Simulation summary

Boltzmann equation in r2SCAN run on CdZn4O5 in Cmc21, temperature: 300 finished: orientation-averaged phonon thermal conductivity at 300 K from r²SCAN Boltzmann transport calculations = 10.93 W/m·K, lattice thermal conductivity along the least conductive direction at 300 K (BTE, r2SCAN) = 8.60 W/m·K, ratio of largest to smallest principal lattice thermal conductivity at 300 K from the phonon Boltzmann equation at the r²SCAN level = 1.65, r2SCAN average phonon linewidth-to-frequency ratio at 300 K = 1.1 %, r2SCAN coherence fraction κC/(κP + κC) at 300 K = 3.41 %
Boltzmann equation in r2SCAN run on wolframite-type GaTaO₄, temperature: 300 finished: orientation-averaged phonon thermal conductivity at 300 K from r²SCAN Boltzmann transport calculations = 9.57 W/m·K, lattice thermal conductivity along the least conductive direction at 300 K (BTE, r2SCAN) = 6.82 W/m·K, ratio of largest to smallest principal lattice thermal conductivity at 300 K from the phonon Boltzmann equation at the r²SCAN level = 1.74, r2SCAN average phonon linewidth-to-frequency ratio at 300 K = 1.8 %, r2SCAN coherence fraction κC/(κP + κC) at 300 K = 4.86 %